DFT results

DFT-r2SCAN predicts that Fᵢ migration in diamond cubic silicon (path: the lowest for long-range travel, charge -1) (remark: this method missed its lab check) has a pressure derivative of the migration barrier, dE_m/dP of 0.6 Å^3, a rate of change of the diffusion barrier with equibiaxial tensile strain in the (001) plane of -4 meV/%, a lower limit over orientations of the slope of hopping barrier versus tensile strain, uniaxial loading along [110] of -41 meV/% and a max. dE_m/dε over orientations (uniaxial stress ∥ [110], tensile ε > 0) of 37 meV/%. DFT-r2SCAN predicts that Sᵢ migration in wurtzite aluminum nitride in No. 186 (path: the lowest for long-range travel within one plane, charge -2) (remark: depends on the cell's size; a rival form or path lies close; not checked against measurements) has a pressure derivative of the migration barrier, dE_m/dP of 6.2 Å^3, a rate of change of the diffusion barrier with equibiaxial tensile strain in the (001) plane of 130 meV/%, a lower limit over orientations of the slope of hopping barrier versus tensile strain, uniaxial loading along [100] of 14 meV/% and a max. dE_m/dε over orientations (uniaxial stress ∥ [100], tensile ε > 0) of 75 meV/%. DFT-r2SCAN predicts that Coᵢ migration in zincite (zinc(II) oxide) (path: the lowest for long-range travel within one plane, charge +2) (remark: a rival form or path lies close; a doubtful electronic state; not checked against measurements) has a pressure derivative of the migration barrier, dE_m/dP of 7.1 Å^3. RPBE gives Heᵢ migration in C54 titanium disilicide (path: the lowest for long-range travel) (remark: a rival form or path lies close; not checked against measurements) a pressure derivative of the migration barrier, dE_m/dP of 1.4 Å^3, a rate of change of the diffusion barrier with equibiaxial tensile strain in the (001) plane of -27 meV/% and a change in migration barrier per unit tensile strain, uniaxial stress along [100] of -30 meV/%. DFT-HSE06 gives Auᵢ migration in 4H-silicon carbide (path: the lowest for long-range travel within one plane, charge -1) (remark: a rival form or path lies close; not checked against measurements) a pressure derivative of the migration barrier, dE_m/dP of 3.9 Å^3, a rate of change of the diffusion barrier with equibiaxial tensile strain in the (001) plane of -105 meV/%, a lower limit over orientations of the slope of hopping barrier versus tensile strain, uniaxial loading along [100] of -130 meV/% and a max. dE_m/dε over orientations (uniaxial stress ∥ [100], tensile ε > 0) of 91 meV/%. DFT-HSE06 predicts that vacancy-mediated nitrogen diffusion on the oxygen sublattice in θ-aluminium oxide in No. 12 (path: the lowest for long-range travel along one line, charge +1) (remark: a rival form or path lies close; not checked against measurements) has a pressure derivative of the migration barrier, dE_m/dP of -2.9 Å^3, a rate of change of the diffusion barrier with equibiaxial tensile strain in the (001) plane of 178 meV/% and a change in migration barrier per unit tensile strain, uniaxial stress along [100] of 274 meV/%. DFT-HSE06 gives Bᵢ migration in ferroelectric orthorhombic hafnium dioxide (path: the lowest for long-range travel along one line, charge +3) (remark: a rival form or path lies close; not checked against measurements) a pressure derivative of the migration barrier, dE_m/dP of -0.9 Å^3, a rate of change of the diffusion barrier with equibiaxial tensile strain in the (001) plane of -5 meV/% and a change in migration barrier per unit tensile strain, uniaxial stress along [100] of 3 meV/%. DFT-HSE06 predicts that Kᵢ migration in germanium-I (path: the lowest for long-range travel, charge +1) (remark: the same calculation in r2SCAN missed its lab check) has a pressure derivative of the migration barrier, dE_m/dP of 4.6 Å^3, a rate of change of the diffusion barrier with equibiaxial tensile strain in the (001) plane of -27 meV/%, a lower limit over orientations of the slope of hopping barrier versus tensile strain, uniaxial loading along [110] of -74 meV/% and a max. dE_m/dε over orientations (uniaxial stress ∥ [110], tensile ε > 0) of 47 meV/%. DFT-r2SCAN gives Sn migration by the interstitial mechanism in beta-Ga2O3 in C2/m (path: the lowest for long-range travel along one line, charge +2) (remark: a rival form or path lies close; not checked against measurements) a pressure derivative of the migration barrier, dE_m/dP of 1.8 Å^3, a rate of change of the diffusion barrier with equibiaxial tensile strain in the (001) plane of 99 meV/% and a change in migration barrier per unit tensile strain, uniaxial stress along [100] of -51 meV/%. DFT-PBEsol predicts that W migration by the vacancy mechanism in Mo in Im-3m (path: the lowest for long-range travel, on Mo's site, paired with a vacancy of Mo) (remark: a rival form or path lies close; this method missed its lab check) has a pressure derivative of the migration barrier, dE_m/dP of -0.1 Å^3, a strain derivative of the migration barrier for biaxial strain in the (110) plane (tensile positive), minimum over orientations of -41 meV/%, a highest slope of migration energy vs. tensile biaxial strain in the (110) plane among hop orientations of 46 meV/% and a change in migration barrier per unit tensile strain, uniaxial stress along [100] of 1 meV/%. DFT-r2SCAN predicts that vacancy-mediated germanium diffusion on the carbon sublattice in diamond (carbon) (path: the lowest for long-range travel, charge -2) (remark: this method missed its lab check) has a pressure derivative of the migration barrier, dE_m/dP of 5.4 Å^3, a strain derivative of the migration barrier for biaxial strain in the (001) plane (tensile positive), minimum over orientations of -456 meV/%, a highest slope of migration energy vs. tensile biaxial strain in the (001) plane among hop orientations of 96 meV/%, a lower limit over orientations of the slope of hopping barrier versus tensile strain, uniaxial loading along [110] of -225 meV/% and a max. dE_m/dε over orientations (uniaxial stress ∥ [110], tensile ε > 0) of 285 meV/%. RPBE predicts that vacancy-mediated arsenic diffusion on the silicon sublattice in CaF2-type cobalt disilicide (path: the lowest for long-range travel) (remark: a rival form or path lies close; not checked against measurements) has a pressure derivative of the migration barrier, dE_m/dP of 3.0 Å^3, a strain derivative of the migration barrier for biaxial strain in the (001) plane (tensile positive), minimum over orientations of -150 meV/%, a highest slope of migration energy vs. tensile biaxial strain in the (001) plane among hop orientations of 40 meV/%, a lower limit over orientations of the slope of hopping barrier versus tensile strain, uniaxial loading along [100] of -46 meV/% and a max. dE_m/dε over orientations (uniaxial stress ∥ [100], tensile ε > 0) of 71 meV/%. DFT-r2SCAN predicts that Co migration by the vacancy mechanism in fcc Ir in Fm-3m (path: the lowest for long-range travel, on Ir's site, paired with a vacancy of Ir) (remark: the same calculation in PBEsol missed its lab check) has a pressure derivative of the migration barrier, dE_m/dP of 2.4 Å^3, a strain derivative of the migration barrier for biaxial strain in the (111) plane (tensile positive), minimum over orientations of -135 meV/%, a highest slope of migration energy vs. tensile biaxial strain in the (111) plane among hop orientations of -60 meV/%, a lower limit over orientations of the slope of hopping barrier versus tensile strain, uniaxial loading along [100] of -138 meV/% and a max. dE_m/dε over orientations (uniaxial stress ∥ [100], tensile ε > 0) of 32 meV/%. DFT-r2SCAN predicts that Inᵢ migration in cassiterite (stannic oxide) (path: the lowest for long-range travel along one line, charge +3) (remark: a rival form or path lies close; not checked against measurements) has a pressure derivative of the migration barrier, dE_m/dP of 0.3 Å^3, a rate of change of the diffusion barrier with equibiaxial tensile strain in the (001) plane of -19 meV/% and a change in migration barrier per unit tensile strain, uniaxial stress along [100] of -4 meV/%. DFT-HSE06 predicts that Zn migration by the interstitial mechanism in α-quartz SiO2 in P3221 (path: the lowest for long-range travel along one line, charge 0) (remark: a rival form or path lies close; not checked against measurements) has a pressure derivative of the migration barrier, dE_m/dP of 7.2 Å^3, a rate of change of the diffusion barrier with equibiaxial tensile strain in the (001) plane of -37 meV/%, a lower limit over orientations of the slope of hopping barrier versus tensile strain, uniaxial loading along [100] of -31 meV/% and a max. dE_m/dε over orientations (uniaxial stress ∥ [100], tensile ε > 0) of -6 meV/%. DFT-PBEsol gives C migration by the vacancy mechanism in hexagonal La2O3 in P-3m1 (path: the lowest for long-range travel within one plane, on O's site, paired with a vacancy of O, charge 0) (remark: a rival form or path lies close; not checked against measurements) a pressure derivative of the migration barrier, dE_m/dP of -3.8 Å^3, a rate of change of the diffusion barrier with equibiaxial tensile strain in the (001) plane of 23 meV/%, a lower limit over orientations of the slope of hopping barrier versus tensile strain, uniaxial loading along [100] of -4 meV/% and a max. dE_m/dε over orientations (uniaxial stress ∥ [100], tensile ε > 0) of 21 meV/%. DFT-HSE06 gives Co migration by the interstitial mechanism in bixbyite In2O3 in Ia-3 (path: the lowest for long-range travel, charge +2) (remark: a rival form or path lies close; not checked against measurements) a pressure derivative of the migration barrier, dE_m/dP of 6.4 Å^3. DFT-PBEsol gives vacancy-mediated nickel diffusion on the rhodium sublattice in fcc metallic rhodium (path: the lowest for long-range travel) (remark: this method missed its lab check) a pressure derivative of the migration barrier, dE_m/dP of 2.1 Å^3, a strain derivative of the migration barrier for biaxial strain in the (111) plane (tensile positive), minimum over orientations of -69 meV/%, a highest slope of migration energy vs. tensile biaxial strain in the (111) plane among hop orientations of -52 meV/%, a lower limit over orientations of the slope of hopping barrier versus tensile strain, uniaxial loading along [100] of -111 meV/% and a max. dE_m/dε over orientations (uniaxial stress ∥ [100], tensile ε > 0) of 33 meV/%. DFT-r2SCAN predicts that Hᵢ migration in fcc aluminum (path: the lowest for long-range travel) (remark: a rival form or path lies close; the same calculation in PBEsol missed its lab check) has a pressure derivative of the migration barrier, dE_m/dP of 0.4 Å^3, a strain derivative of the migration barrier for biaxial strain in the (111) plane (tensile positive), minimum over orientations of -12 meV/%, a highest slope of migration energy vs. tensile biaxial strain in the (111) plane among hop orientations of 1 meV/% and a change in migration barrier per unit tensile strain, uniaxial stress along [100] of -1 meV/%. DFT-r2SCAN predicts that Pᵢ migration in zinc-blende Si₀.₅Ge₀.₅ in No. 216 (an ordered alloy, path: the lowest for long-range travel, charge -1) (remark: a rival form or path lies close; not checked against measurements) has a pressure derivative of the migration barrier, dE_m/dP of 0.8 Å^3, a strain derivative of the migration barrier for biaxial strain in the (001) plane (tensile positive), minimum over orientations of -107 meV/%, a highest slope of migration energy vs. tensile biaxial strain in the (001) plane among hop orientations of 197 meV/%, a lower limit over orientations of the slope of hopping barrier versus tensile strain, uniaxial loading along [110] of -61 meV/% and a max. dE_m/dε over orientations (uniaxial stress ∥ [110], tensile ε > 0) of 121 meV/%. DFT-HSE06 gives Inᵢ migration in ordered Hf₀.₅Zr₀.₅O₂ in No. 7 (an ordered alloy, path: the lowest for long-range travel along one line, charge +1) (remark: a rival form or path lies close; not checked against measurements) a pressure derivative of the migration barrier, dE_m/dP of 5.2 Å^3, a rate of change of the diffusion barrier with equibiaxial tensile strain in the (001) plane of -170 meV/% and a change in migration barrier per unit tensile strain, uniaxial stress along [100] of -147 meV/%. RPBE predicts that vacancy-mediated molybdenum diffusion on the ruthenium sublattice in hexagonal close-packed ruthenium metal (path: the lowest for long-range travel) (remark: a rival form or path lies close; the same calculation in PBEsol missed its lab check) has a pressure derivative of the migration barrier, dE_m/dP of 3.0 Å^3, a rate of change of the diffusion barrier with equibiaxial tensile strain in the (001) plane of -70 meV/%, a lower limit over orientations of the slope of hopping barrier versus tensile strain, uniaxial loading along [100] of -57 meV/% and a max. dE_m/dε over orientations (uniaxial stress ∥ [100], tensile ε > 0) of 27 meV/%. DFT-HSE06 predicts that vacancy-mediated fluorine diffusion on the oxygen sublattice in cubic yttrium(III) oxide in No. 206 (path: the lowest for long-range travel, charge +1) (remark: a rival form or path lies close; not checked against measurements) has a pressure derivative of the migration barrier, dE_m/dP of 0.0 Å^3, a strain derivative of the migration barrier for biaxial strain in the (001) plane (tensile positive), minimum over orientations of -105 meV/%, a highest slope of migration energy vs. tensile biaxial strain in the (001) plane among hop orientations of 65 meV/%, a lower limit over orientations of the slope of hopping barrier versus tensile strain, uniaxial loading along [110] of -62 meV/% and a max. dE_m/dε over orientations (uniaxial stress ∥ [110], tensile ε > 0) of 32 meV/%. DFT-r2SCAN predicts that W migration by the vacancy mechanism in MnP-type NiSi in Pnma (path: the lowest for long-range travel along one line, on Ni's site, paired with a vacancy of Ni) (remark: a rival form or path lies close; not checked against measurements) has a pressure derivative of the migration barrier, dE_m/dP of -3.5 Å^3, a rate of change of the diffusion barrier with equibiaxial tensile strain in the (001) plane of -205 meV/% and a change in migration barrier per unit tensile strain, uniaxial stress along [100] of 59 meV/%.